Calculated properties

Q: What does r2SCAN give for the Mn-H pair (Mn on Al's site and interstitial H) in Al (Fm-3m) (108-site supercell, 4.36 Å apart, sharing 1 host neighbour, H beside 4 Al)?
A: The Mn magnetic moment is 3.25 μB and the H magnetic moment is 0.00 μB.

Task: estimate the RPBE on rescaled PBEsol geometries result for the solute Mn on the (111) surface of Cu (Fm-3m) (unreconstructed, with the B step (close-packed, with a triangular microfacet), on the vicinal (332) surface with terraces 11.7 Å wide, one Mn per 7.6 Å of step, with Mn in place of a top-layer Cu atom in the terrace's middle).
Answer: Mn magnetic moment 4.0 μB

Task: estimate the r2SCAN result for Mn migration by the interstitial mechanism in Ti2N (P42/mnm).
Answer: Mn magnetic moment at the saddle point 0.44 μB, transition-state relaxation volume 10.1 Å3, d_min(Mn-Ti) at the TS 2.07 Å and d_min(Mn-N) at the TS 2.16 Å